Computed values

Within DFT-PBEsol, a neutral vanadium antisite on the tungsten site in tetragonal VWCr2 [P4/mmm] (32-site supercell) is found to have a DOS within ~0.4 eV of EF of 0.640 states/eV per atom.

La3As2S [P-3m1] was studied in DFT-PBEsol (remark: without LO-TO splitting), where its highest Γ-point phonon frequency equals 230 cm-1.

Within BEEF-vdW, a neutral C vacancy (9-fold site) in ZrCoC [P-62m] (27-atom cell, from the pure elements) (remark: doubtful: it includes the strain energy of another functional's geometry) is found to have an E_f of 1.60 eV.

Within HISS, In substituting for Au in A15 Ta3Au [Pm-3n] (1 in 8) is found to have a DOS within ~0.4 eV of EF of 0.743 states/eV per atom.

Within DFT-HSE06, a V_{In}[0] center (next to 3 N) in trigonal In4N2PAs [P3m1] (vs. pure elements, 32 atoms/cell) (remark: doubtful: it includes the strain energy of another functional's geometry) is found to have an E_f of 4.93 eV.

Within WC, a tetragonal Ru2RhPt(110) slab [P4mm] (3.8 Å slab) is found to have a work function of 5.12 eV.

Within DFT-HSE06, an orthorhombic TaW3Mo4(010) slab [Immm] (8.9 Å slab) is found to have a DOS within ~0.2 eV of EF of 0.564 states/eV per atom.

The (100) surface of IrIn [C2/m] (6.5 Å film) was studied in DFT-r2SCAN (remark: doubtful: the cells may differ in a second way, such as a distortion that only some of them made, so their differences needn't come from the stated change), where its DOS within ~0.2 eV of EF equals 0.572 states/eV per atom.

tetragonal ZrGe5N8 [I-4] was studied in DFT-PBEsol, where its electron effective mass m* equals 0.22 m_0.

Pb substituting for Bi in LaNiBi [P63/mmc] (1 in 12) was studied in r2SCAN+SOC (remark: doubtful: the average over energy may be far from the value at the Fermi level itself, and can even change the other way), where its DOS within ~0.4 eV of EF equals 0.535 states/eV per atom.

The (100) surface of Cd4FeOSe4 [I-4] (9.1 Å film) was studied in DFT-HSE06, where its largest atomic spin magnetic moment equals 3.499 μB.

The (10-11) surface of Ba2SeH2 [P-3m1] (17.3 Å film) was studied in DFT-HSE06, where its calculated band gap Eg equals 2.70 eV.